Simulation summary

Crystal	Symmetry	Theory	Result
B4Nb3	Immm	r²SCAN	root mean square Fermi velocity 6.85 10⁵ m/s; a-axis plasma frequency 6.26 eV; plasma frequency along the b axis 5.47 eV; ω_p,c 5.27 eV
MoPt	P4/mmm	r²SCAN	root mean square Fermi velocity 4.59 10⁵ m/s; a-axis plasma frequency 3.69 eV; plasma frequency along the b axis 3.69 eV; ω_p,c 5.47 eV
Ca2Cu	Pnma	r²SCAN	root mean square Fermi velocity 4.32 10⁵ m/s
Ni3TiY2	R-3m	r²SCAN	root mean square Fermi velocity 3.31 10⁵ m/s; a-axis plasma frequency 3.79 eV; plasma frequency along the b axis 3.79 eV; ω_p,c 3.68 eV
delta-AuSn	P6_3/mmc	r²SCAN	root mean square Fermi velocity 12.14 10⁵ m/s; a-axis plasma frequency 7.65 eV; plasma frequency along the b axis 7.65 eV; ω_p,c 6.72 eV
Nb4O9Sr2Zr	P4/mmm	r²SCAN	root mean square Fermi velocity 3.74 10⁵ m/s; a-axis plasma frequency 2.59 eV; plasma frequency along the b axis 2.59 eV; ω_p,c 0.83 eV
γ-CMo	P-6m2	r²SCAN	root mean square Fermi velocity 6.10 10⁵ m/s; a-axis plasma frequency 4.39 eV; plasma frequency along the b axis 4.39 eV; ω_p,c 3.90 eV
Co2Pt3	I4/mmm	r²SCAN	root mean square Fermi velocity 5.85 10⁵ m/s; a-axis plasma frequency 7.23 eV; plasma frequency along the b axis 7.23 eV; ω_p,c 5.12 eV
NiSc	Pm-3m	r²SCAN	root mean square Fermi velocity 6.26 10⁵ m/s; a-axis plasma frequency 6.58 eV; plasma frequency along the b axis 6.58 eV; ω_p,c 6.58 eV
Sc2InTe	R-3m	r²SCAN	root mean square Fermi velocity 4.61 10⁵ m/s; a-axis plasma frequency 3.45 eV; plasma frequency along the b axis 3.45 eV; ω_p,c 2.58 eV
Bi2La3Se	P-3m1	r²SCAN	root mean square Fermi velocity 5.31 10⁵ m/s; a-axis plasma frequency 3.07 eV; plasma frequency along the b axis 3.07 eV; ω_p,c 2.10 eV
Hf2NZn	Cmcm	r²SCAN	root mean square Fermi velocity 4.13 10⁵ m/s; a-axis plasma frequency 4.59 eV; plasma frequency along the b axis 2.76 eV; ω_p,c 2.78 eV
C2Cr3Ga	P6_3/mmc	r²SCAN	root mean square Fermi velocity 2.95 10⁵ m/s; a-axis plasma frequency 3.66 eV; plasma frequency along the b axis 3.66 eV; ω_p,c 2.42 eV
Sc2OsSn	P4/mmm	r²SCAN	root mean square Fermi velocity 7.17 10⁵ m/s; a-axis plasma frequency 3.72 eV; plasma frequency along the b axis 3.72 eV; ω_p,c 4.36 eV
Ca2PtZn	Amm2	r²SCAN	root mean square Fermi velocity 5.78 10⁵ m/s; a-axis plasma frequency 5.34 eV; plasma frequency along the b axis 3.81 eV; ω_p,c 3.46 eV
Ba2KNb3O9	P-3m1	r²SCAN	root mean square Fermi velocity 6.07 10⁵ m/s; a-axis plasma frequency 3.80 eV; plasma frequency along the b axis 3.80 eV; ω_p,c 3.66 eV
Ag3Al	P63/mmc	r²SCAN	root mean square Fermi velocity 11.55 10⁵ m/s; a-axis plasma frequency 7.49 eV; plasma frequency along the b axis 7.49 eV; ω_p,c 8.78 eV
AlIr2Ti	I4/mmm	r²SCAN	root mean square Fermi velocity 7.61 10⁵ m/s; a-axis plasma frequency 1.30 eV; plasma frequency along the b axis 1.30 eV; ω_p,c 8.22 eV
C3Ta5Ti	C2/m	r²SCAN	root mean square Fermi velocity 4.66 10⁵ m/s; a-axis plasma frequency 4.17 eV; plasma frequency along the b axis 3.78 eV; ω_p,c 3.71 eV
NTa2Zr	P4/nmm	r²SCAN	root mean square Fermi velocity 4.39 10⁵ m/s; a-axis plasma frequency 4.84 eV; plasma frequency along the b axis 4.84 eV; ω_p,c 3.84 eV
AlMoZr	Amm2	r²SCAN	root mean square Fermi velocity 2.04 10⁵ m/s; a-axis plasma frequency 2.20 eV; plasma frequency along the b axis 2.35 eV; ω_p,c 2.34 eV
YNi2B2C	I4/mmm	r²SCAN	root mean square Fermi velocity 3.94 10⁵ m/s; a-axis plasma frequency 4.91 eV; plasma frequency along the b axis 4.91 eV; ω_p,c 4.35 eV
AuIn3Sr2	Cm	r²SCAN	root mean square Fermi velocity 5.09 10⁵ m/s; a-axis plasma frequency 3.12 eV; plasma frequency along the b axis 4.05 eV; ω_p,c 2.93 eV
SbSc5Se4	Immm	r²SCAN	root mean square Fermi velocity 5.53 10⁵ m/s; a-axis plasma frequency 4.57 eV; plasma frequency along the b axis 5.16 eV; ω_p,c 3.96 eV
AgY3	Pnma	r²SCAN	root mean square Fermi velocity 1.73 10⁵ m/s; a-axis plasma frequency 1.26 eV; plasma frequency along the b axis 1.20 eV; ω_p,c 1.21 eV
IrMoTi2	Fm-3m	r²SCAN	root mean square Fermi velocity 4.16 10⁵ m/s; a-axis plasma frequency 5.64 eV; plasma frequency along the b axis 5.64 eV; ω_p,c 5.64 eV
Ra2Al	C2/m	r²SCAN	root mean square Fermi velocity 2.48 10⁵ m/s; a-axis plasma frequency 1.96 eV; plasma frequency along the b axis 2.43 eV; ω_p,c 1.82 eV; r2SCAN plasma frequency anisotropy ω_p,max − ω_p,min 0.62 eV
AcAu3	P6_3/mmc	r²SCAN	root mean square Fermi velocity 8.03 10⁵ m/s; a-axis plasma frequency 2.92 eV; plasma frequency along the b axis 2.92 eV; ω_p,c 5.69 eV
Ge3Ta5	I4/mcm	r²SCAN	root mean square Fermi velocity 3.02 10⁵ m/s; a-axis plasma frequency 2.20 eV; plasma frequency along the b axis 2.20 eV; ω_p,c 2.81 eV
YHf4N4	I4/m	r²SCAN	root mean square Fermi velocity 5.84 10⁵ m/s; a-axis plasma frequency 3.99 eV; plasma frequency along the b axis 3.99 eV; ω_p,c 4.70 eV
Co3GeNb2	P6_3/mmc	r²SCAN	root mean square Fermi velocity 2.87 10⁵ m/s; a-axis plasma frequency 2.44 eV; plasma frequency along the b axis 2.44 eV; ω_p,c 4.05 eV
SrPdP	P63/mmc	r²SCAN	root mean square Fermi velocity 6.45 10⁵ m/s; a-axis plasma frequency 5.85 eV; plasma frequency along the b axis 5.85 eV; ω_p,c 0.86 eV